Computed values

DFT (r2SCAN) predicts that Ag substituting for Ir in MoIr2Al (P4/mmm) (1 in 16) has a density of electronic states g(E) within roughly 0.4 eV on either side of the Fermi level of 0.383 states/eV per atom.

MS-B86bl gives a (101) film of Sc2O (about 12 Å thick) a workfunction of 2.9 eV.

WC predicts that a neutral As-site vacancy (V_{As}) in tetragonal LaCu4AsP2 (No. 129) (32-atom supercell, referenced to the pure elements) (remark: doubtful: it includes the strain energy of another functional's geometry) has a defect formation enthalpy ΔHf of 2.1 eV.

GW (G0W0@r²SCAN) gives indium orthovanadate-V a calculated largest energy gap near the Fermi level of 3.061 eV and a calculated HOMO-LUMO gap of 3.061 eV.

mBEEF predicts that a (010)-oriented surface of orthorhombic AgInTiS3 (No. 63) (22.7-Å-thick slab) has an ionization potential (IP) of 4.5 eV.

PBEsol+DMFT predicts that cubic ordered CoAl1.5Ga0.5 (No. 224) has a calculated band gap of 0.0 eV.

r²SCAN+rVV10 gives neutral Fe on the Co site (Fe_{Co}) (next to 6 Co, 6 Fe and 2 Ga) in orthorhombic Fe5Co6Ga (No. 71) (supercell of 24 atoms) a density of electronic states g(E) within roughly 0.4 eV on either side of the Fermi level of 0.316 states/eV per atom, a spin polarisation in the vicinity of the Fermi level of -6.51 %, a net spin magnetization integrated over the cell of 49.12 Bohr magnetons and a largest on-site spin moment of 3.065 Bohr magnetons.

OFR2 predicts that Y6NiSi2 (P-62m) has a cell volume per atom of 24 Å3/atom.